Simulation summary

- monoclinic Al5Co2Ti4 (#10): DFT-r2SCAN N(E_F) 0.37 per eV per atom